DFT results

According to PBEsol, Cs2TaCl4I2 (space group I4/mmm) has a bulk elastic modulus of 11 GPa.
According to r2SCAN+D3(BJ), C_N (4-fold site) in LaTaN2O (space group P2_1/m, No. 11) (sublattice concentration 1/12) has an energy of substitution of 4.20 eV.
At the SevenNet-0 (machine-learned potential) level, the (010) surface of IrSbP (space group P21/c) (12.3 Å film) shows a γ_surf of 0.68 J/m2.
At the SCAN level, a neutral Mg vacancy in KLiMgO2 (space group C2/m) (30-atom cell, from the pure elements) (remark: doubtful: it includes the strain energy of another functional's geometry) shows a formation energy E_f of 7.45 eV.
According to HSE03, Y4Au5In(110) (space group P4/mmm, No. 123) (7.5-Å-thick slab) (remark: doubtful) has an electronic DOS in a window of about ±0.2 eV centered on the Fermi energy of 0.572 states/eV per atom.
According to r2SCAN, WCo2Al(110) (space group P4/mmm, No. 123) (3.8-Å-thick slab) has an electronic DOS in a window of about ±0.2 eV centered on the Fermi energy of 0.974 states/eV per atom.
According to r2SCAN+D3(BJ), Ti3V2Al (space group Cmmm, No. 65) (remark: doubtful: the cell and its end members may not have kept one structure) has a mixing energy relative to V5Al and Ti5Al in the Cmmm structure of 64.51 meV atom⁻¹.
According to r2SCAN, Bi_Mg (site 3 of 3) in Mg3Cd3S5Se (space group Pm, No. 6) (sublattice concentration 1/6) has an energy of substitution of 4.31 eV.